First-principles data

Compound  Space group  System  Theory  Remark  Result
amorphous oxide of In and Zn in the atomic ratio 5:1  -  O atom (of a hydroxyl; neighbours In at 2.24 Å (which has 6 O), In at 2.37 Å (6 O), In at 2.46 Å (6 O); H at 0.971 Å; 0.97 Å from the defect) at interstitial H (charge +1; as a hydroxyl; nearest metals In at 2.7 Å, Zn at 2.7 Å, In at 2.8 Å, In at 2.9 Å and In at 3.2 Å)  r²SCAN ΔSCF  a learned potential made the glass; includes a lasting rearrangement of the glass; without the cell's charged background, about 0.2 eV higher per unit of positive charge  O 1s XPS binding energy shift vs. the mean over O atoms in the defect-free film 1.60 eV
hexagonal La2O3  P-3m1  Ir on La's site  r²SCAN with HSE06 band edges  -  zero-phonon line for hole capture in charge state -1 2.70 eV; Franck–Condon relaxation energy on hole trapping by the -1 charge state 0.95 eV; average phonon energy ⟨ħω⟩ for hole trapping at a defect of charge -1 61 meV; lower bound on the Huang–Rhys factor S for hole capture in charge state -1 15.7; classical barrier ΔE$_{b}$ for non-radiative hole capture in the -1 charge state 0.80 eV; spectral width of the emission at T = 300 K (h⁺ capture, initial q = -1) 0.62 eV
reaction Al(iPr-amd)(CH3)2* → Al(CH3)2* + iPr-amd* on Al/Cu-terminated η2-CuAl(001) (axes b < c < a)  -  iPr-amd: N,N'-diisopropylacetamidinate  RPBE//rev-vdW-DF2  the reactant is unbound in this method, so this means little; the top lies below the separated reactants or products  E$_{a}$ from the adsorbed reactant -0.20 eV
carbon substituting for oxygen together with added hydrogen near the amorphous Al$_{2}$O$_{3}$/amorphous InGaZn$_{4}$O$_{7}$ interface  -  depth in a-Al$_{2}$O$_{3}$ = 0.3 Å, relative to interface 1  HISS  one site in one model; the same calculation in HSE06 missed its lab check  thermodynamic transition level ε(+1/-1) relative to the valence band maximum of amorphous InGaZn$_{4}$O$_{7}$ 2.83 eV
perovskite CaTiO$_{3}$ with 2 Ca replaced by Na and 2 Ti by Nb in a supercell of 8 formula units  -  one SQS supercell relaxed to zero stress, P1 symmetry, pseudocubic a ≤ b ≤ c  DFT (PBEsol)  not checked against measurements; the perovskite cell's tilts and polarity may come from its cation order; the cell is polar, so this may be a frozen ferroelectric's response; includes local shifts around the defects  ionic contribution to the polarization based on formal charges 18.5 μC cm⁻²
β-Si$_{3}$N$_{4}$(0001) surface with 6.0 NH$_{2}$ and 6.0 NH groups per nm²  -  C atom (in a molecule with no bond to the surface; bonded to H, 2 C and Hf; one of 8 alike) of intact adsorbed Hf(MeCp)2Me(OMe), surface coverage 0.67 nm⁻²  HSE06 ΔSCF on r²SCAN+rVV10 geometries  not checked against measurements  core-level C 1s binding-energy shift (relative to C bonded to H, 2 C and Hf in gaseous Hf(MeCp)2Me(OMe), a mean over 8 such atoms) -0.98 eV
S on N's site with added H near the interface of Al2O3 on GaN(0001)  -  distance from interface 1 4.1 Å, within GaN, (0001) Ga-face in contact with Al$_{2}$O$_{3}$  TASK  one site in one model; shallow levels aren't counted; its depth differs with its charge  stable charge state at the VBM of GaN 2 e; stable charge state at the CBM of GaN 0.00 e
Al(CH$_{3}$)$_{2}$Cl* ⟶ Al(CH$_{3}$)$_{2}$* + Cl* on a 2.5 nm⁻² EtCp-precovered, Al-terminated RuAl(100) surface  -  surface cell area 1.61 nm²  r²SCAN+rVV10//rev-vdW-DF2  the same calculation in rev-vdW-DF2 missed its lab check on clean surfaces' barriers; the saddle has no imaginary mode on a rigid slab; the layer rearranges into a higher form than its reference, and a lower one may exist; the search may have missed a lower arrangement of the layer; the clean surface's cell may differ in width; it binds differently on the clean surface  ΔE$_{a}$,app (covered − clean), with gas-phase reference states 0.88 eV
α-Al$_{2}$O$_{3}$  -  Mg$_\text{Al}$–H$_\text{i}$, spin magnetic moments of 1 and 0 μB in charge states -1 and -2, respectively, metastable in charge state -1  HSE06 hybrid DFT  one charge is never the lowest (negative U); the pair isn't bound at some charges; such energies were too low in their lab check  vertical emission energy for radiative electron capture at charge state -1 0.40 eV; vertical optical transition energy for electron ionization at q = -2 5.35 eV; E$_{em}$^vert (h⁺ capture, initial q = -2) 2.76 eV; vertical optical ionization energy, hole to the valence band, initial charge state -1 7.71 eV
HI* → H* + I* on PF$_{3}$-precovered Mo(110) (3.6 PF$_{3}$/nm²)  -  surface cell area 1.12 nm²  RPBE//rev-vdW-DF2  any barrier to entering the layer is left out; the saddle is mainly another motion than the bond's breaking; the top lies below the separated reactants or products  E$_{TS}$ relative to the gas-phase reactant -0.40 eV
the aqueous oxidation of the Si-Si bond of SiH2-Si on an edge of a ten-atom cage cut from silicon and capped with H, as on a (100) face (a cluster model of silicon) by H2O2 with F⁻  -  3 further explicit waters, etchant at 1 mol/L, its parts already together, multistep oxidation  ωB97M-V/SMD//B3LYP-D4  this method missed its lab check  gas-phase electronic term ΔE‡_gas of the Gibbs energy of activation at 25 °C -47.4 kJ/mol; continuum solvation term of the activation Gibbs energy ΔG‡ at 25 °C 95.8 kJ/mol; zero-point correction to the Gibbs free energy barrier at 25 °C -4.9 kJ/mol; thermal enthalpy correction to ΔG‡ (excluding ZPE) at 25 °C 1.5 kJ/mol; −TΔS contribution to ΔG‡ at 25 °C 52.9 kJ/mol
bixbyite In$_{2}$O$_{3}$  Ia$\bar{3}$, no. 206  point defect Ir$_\text{In}$, In site with O coordination number 6 and average bond distance 2.18 Å, supercell moment 1 μB for charge +1, 0 μB for charge 0  HISS  this method missed its lab check  (+1/0) donor level above the valence band 2.56 eV; (+1/0) donor level below the conduction band 0.98 eV
monoclinic ZrO$_{2}$  P2$_{1}$/c, no. 14  La$_\text{Zr}$–Ti$_\text{Zr}$, charge -2, spin 1/2, about C1 symmetry, nucleus: La with 7 O at 2.27 to 2.48 Å, part of the defect, 3.8 Å from the atom with the most spin  HSE06 hybrid DFT  hardly checked against measurements for such a metal; the isotropic part lacks core polarization  ¹³⁹La isotropic hyperfine coupling constant 5.66 MHz; anisotropic HF constant b of ¹³⁹La (defined by A∥ = a + 2b) 0.53 MHz
substitutional Ti on the Ta site in amorphous Ni$_{50}$Ta$_{50}$  -  mean value over the sites sampled  PBEsol on r²SCAN geometries  the same calculation in r2SCAN missed its lab check; a learned potential made the glass; only 2 sites gave a value; sites were chosen for an easy hop of the host's atom  excess activation energy of vacancy-mediated hopping over Ta's own (hop barrier difference less vacancy binding) -0.13 eV
amorphous Ta$_{36}$Ti$_{24}$N$_{40}$ (a-Ta$_{36}$Ti$_{24}$N$_{40}$)  -  melt-quench model, fixed atomic positions  PBEsol + Kubo-Greenwood  the same calculation in r2SCAN missed its lab check on glasses; one sample is partly crystalline; a learned potential made the glass  residual electrical resistivity 220 uOhm cm
amorphous In-Ga-Zn-O (In:Ga:Zn = 1:2:1)  -  O atom (bonded to 2 Ga and 1 Zn; 3.48 Å from the defect) at interstitial H (charge -1; as a hydroxyl; nearest metals In at 2.7 Å, In at 2.9 Å, Ga at 3.1 Å, Ga at 3.2 Å and In at 3.2 Å)  LAK on r²SCAN geometries  such values missed their lab check; a learned potential made the glass; metals trap two of the electrons, and in HSE06 such forms are almost never as stable as charge +1; includes a lasting rearrangement of the glass  ¹⁷O quadrupolar coupling constant C_Q 5.21 MHz
reaction ScSi(s) + SiH3N(CH3)2(g) → ScN(s) + 2 SiC(s) + 9/2 H2(g)  -  -  r²SCAN+rVV10//rev-vdW-DF2  not checked against measurements  ZPE-uncorrected reaction energy (electronic energies only) -2.72 eV; ΔG$_{rxn}$ (200 °C, each gas at 1 bar) -5.01 eV; ΔG$_{rxn}$ (300 °C, each gas at 1 bar) -5.34 eV; ΔG$_{rxn}$ (400 °C, each gas at 1 bar) -5.68 eV
ZrSiO$_{4}$  I4$_{1}$/amd, no. 141  point defect B$_\text{i}$, in the lowest-energy configuration along its migration path  r2SCAN meta-GGA  a rival form or path lies close; not checked against measurements  lowest principal value of the elastic dipole tensor for q = -1, E$_{F}$ = E$_{VBM}$ (positive = expansive) 8.1 eV; middle of the three eigenvalues of the elastic dipole P, charge state q = -1, Fermi level pinned at the VBM, P > 0 for expansion 25.3 eV; maximum eigenvalue of the elastic dipole tensor P$_{ij}$ for q = -1 and E$_{F}$ = E$_{VBM}$ (positive = expansive) 30.1 eV
Ruddlesden-Popper Sr$_{5}$Ti$_{4}$O$_{13}$ with 1 La and 1 Na substituting for Sr per 2 formula units  -  lowest-energy arrangement found, stress-free, space group P1, axes of the ideal Ruddlesden-Popper cell with a ≤ b, single domain at 0 K, clamped strain  DFT (PBEsol)  the same calculation in r2SCAN+rVV10 missed its lab check; a very soft mode makes the permittivity uncertain along one axis; functionals disagree on whether it's polar; the cell is polar, so this may be a frozen ferroelectric's response; its symmetry isn't settled  minimum principal static relative permittivity 29.9; intermediate principal static dielectric constant 241; maximum principal static relative permittivity 540
amorphous In-Ga-Zn-O (In:Ga:Zn = 3:2:1)  -  In atom (with a share of the trapped electrons; neighbours O at 2.08, 2.13, 2.16 and 2.19 Å; nearest metal In at 2.90 Å; 4.51 Å from the defect) at interstitial H (charge -1; as a hydroxyl; nearest metals Ga at 2.4 Å, In at 2.5 Å, In at 2.8 Å, In at 3.0 Å and In at 3.6 Å)  r2SCAN meta-GGA  not checked against measurements; a learned potential made the glass; it may ionize in a larger cell; metals trap two of the electrons, and in HSE06 such forms are almost never as stable as charge +1; without the cell's charged background, about 0.2 eV higher per unit of positive charge; with the core hole its sign may differ  ΔE$_{B}$(In 1s, initial state) with respect to the pristine-film In average 0.31 eV; initial-state In 1s core-level shift (CLS) from the same atom's binding energy in the pristine structure -0.12 eV
Si(001)-(2×1):H  -  reaction SiCl4(g) + H* → SiCl3* + HCl(g) (exchange with a surface group; the two bonds swap partners) at a surface Si atom, 2.36 nm² surface cell  transition-state theory on rev-vdW-DF2//r²SCAN+rVV10  not checked against measurements; another reaction may be faster  common logarithm of the rate constant in s⁻¹ for the adsorbed reactant to cross the barrier at 800 °C 4.5
NiSi  Pnma, no. 62  Ga–O complex, with Ga substituting for Si and O sitting off-center in the Ni vacancy,, MnP-type, 96-site supercell, pair separation 3.63 Å, lattice-site separation 4.09 Å, no common host neighbors, O coordinated by 3 Si  r2SCAN meta-GGA  not checked against measurements; may include binding to the vacancy beside O  binding energy of the complex (positive if association is favoured) -0.009 eV
GeS$_{2}$ (amorphous)  -  one H2O molecule, static structure, most stable location in one simulation box, center-to-nearest-atom distance in undisturbed glass: 2.37 Å, shortest contact: O···Ge 2.00 Å  r²SCAN+rVV10  a learned potential made the glass; bonds of the glass change  molecular Bader charge 0.02 e; maximum bond length in the molecule 0.995 Å; largest shift in position of a host atom 0.81 Å; glass strain energy 0.71 eV
CH$_{2}$CF$_{2}$ adsorbed on the Ir (100) facet  -  -  r²SCAN+rVV10//rev-vdW-DF2  the same calculation in rev-vdW-DF2 missed its lab check on binding energies  harmonic Gibbs free energy of adsorption at 10 Pa and 200 °C -0.65 eV; harmonic Gibbs free energy of adsorption at 10 Pa and 300 °C -0.39 eV; harmonic Gibbs free energy of adsorption at 10 Pa and 400 °C -0.13 eV